DFT results

## O-doped Σ5 (210)[001] symmetric tilt grain boundary in fcc Ir, interstitial segregant, 3.03 atoms/nm² of boundary
PBEsol + spin-orbit coupling + Landauer transport results
remark: the same calculation in r2SCAN missed its lab check on pure metals' clean boundaries; the solute changed the boundary's structure; may not be converged
added area-specific resistance vs. the undoped boundary: 0.198 fΩ m²
resistance-area product: 0.697 fΩ m²
average electron reflection coefficient: 57.7 %
conductance per area from the Landauer formula: 0.8280 ×10¹⁵ S/m²

## Σ5 (310)[001] symmetric tilt GB in CsCl-type RuAl with Co on Al sites, solute concentration per unit boundary area: 1.18 nm⁻²
PBEsol + Landauer transport results
remark: the same calculation in r2SCAN missed its lab check on pure metals' clean boundaries; the functionals differ widely on the added resistance; what a magnetic solute adds depends strongly on the functional; may not be converged
added area-specific resistance vs. the undoped boundary: 0 fΩ m²
resistance-area product: 2.24 fΩ m²
average electron reflection coefficient: 74.7 %
conductance per area from the Landauer formula: 0.3326 ×10¹⁵ S/m²

## Cl-doped Σ13 (510)[001] symmetric tilt GB in fcc Cu, Cu-site substitution, solute areal density 1.02 nm⁻²
LAK + Landauer transport results
remark: the same calculation in r2SCAN missed its lab check on pure metals' clean boundaries; may not be converged
added area-specific resistance vs. the undoped boundary: 0.139 fΩ m²
resistance-area product: 0.254 fΩ m²
average electron reflection coefficient: 22.3 %
conductance per area from the Landauer formula: 0.8751 ×10¹⁵ S/m²

## substitutional Sn (Ni site) at the (110) twin boundary of NiSi in the MnP structure, solute concentration per unit boundary area: 2.94 nm⁻²
r2SCAN + Landauer transport results
remark: this method missed its lab check on pure metals' clean boundaries; the solute changed the boundary's structure; may not be converged
added area-specific resistance vs. the undoped boundary: 0.44 fΩ m²
resistance-area product: 1.61 fΩ m²
average electron reflection coefficient: 49.4 %
conductance per area from the Landauer formula: 0.3061 ×10¹⁵ S/m²

## interstitial B at the (101) twin boundary in C54 TiSi2, 1.24 solute atoms per nm², with a the shortest axis and c the longest
PBEsol + Landauer transport results
remark: the same calculation in r2SCAN missed its lab check on pure metals' clean boundaries; the solute hardly binds there; the solute's site lies off the boundary plane; may not be converged
added area-specific resistance vs. the undoped boundary: 0.338 fΩ m²
resistance-area product: 1.31 fΩ m²
average electron reflection coefficient: 45.7 %
conductance per area from the Landauer formula: 0.3492 ×10¹⁵ S/m²

## O at the Σ9 (221)[11̄0] symmetric tilt grain boundary in bcc Mo, interstitial segregant, 3.36 atoms/nm² of boundary
LAK + Landauer transport results
remark: the same calculation in r2SCAN missed its lab check on pure metals' clean boundaries; may not be converged
added area-specific resistance vs. the undoped boundary: 0.244 fΩ m²
resistance-area product: 1.19 fΩ m²
average electron reflection coefficient: 57.7 %
conductance per area from the Landauer formula: 0.4858 ×10¹⁵ S/m²

## substitutional Zn on Ni sites at the Σ3 (112)[11̄0] STGB in CsCl-structured NiAl, solute concentration per unit boundary area: 4.98 nm⁻²
LAK + Landauer transport results
remark: the same calculation in r2SCAN missed its lab check on pure metals' clean boundaries; may not be converged
added area-specific resistance vs. the undoped boundary: 0.101 fΩ m²
resistance-area product: 0.407 fΩ m²
average electron reflection coefficient: 29.9 %
conductance per area from the Landauer formula: 0.7338 ×10¹⁵ S/m²

## Ag solute at the (101̄2)[12̄10] STGB in hcp Ru, Ru-site substitution, solute areal density 1.46 nm⁻²
r2SCAN + Landauer transport results
remark: this method missed its lab check on pure metals' clean boundaries; may not be converged
added area-specific resistance vs. the undoped boundary: 0.006 fΩ m²
resistance-area product: 0.551 fΩ m²
average electron reflection coefficient: 49.0 %
conductance per area from the Landauer formula: 0.8895 ×10¹⁵ S/m²

## H at the Σ11 (113)[1-10] symmetric tilt grain boundary in fcc Rh, interstitial, 2.78 solute atoms per nm²
LAK + Landauer transport results
remark: the same calculation in r2SCAN missed its lab check on pure metals' clean boundaries
added area-specific resistance vs. the undoped boundary: 0.009 fΩ m²
resistance-area product: 0.196 fΩ m²
average electron reflection coefficient: 31.8 %
conductance per area from the Landauer formula: 1.626 ×10¹⁵ S/m²

## F at the asymmetric 61.9° grain boundary (1 -5 5)/(-7 -1 1) (Σ17) in fluorite CoSi2, lowest arrangement found, 3.96 solute atoms per nm²
PBEsol + Landauer transport results
remark: the same calculation in r2SCAN missed its lab check on pure metals' clean boundaries; the solute changed the boundary's structure; a lower structure may exist; may not be converged
added area-specific resistance vs. the undoped boundary: 0.36 fΩ m²
resistance-area product: 3.21 fΩ m²
1 − T̄ for electrons incident from the (1 5̄ 5) grain (T̄ = mean transmission probability): 72.2 %
1 − T̄ for electrons incident from the (7̄ 1̄ 1) grain (T̄ = mean transmission probability): 72.0 %
conductance per area from the Landauer formula: 0.2243 ×10¹⁵ S/m²